{"formula": "La2Pd4AuZn3", "sg": "P-4m2", "xc": "DFT (r2SCAN)", "energy of formation [eV per atom]": -0.7}
{"formula": "SrPd2GeSb", "sg": "P4/nmm", "xc": "DFT (r2SCAN)", "energy of formation [eV per atom]": -0.8}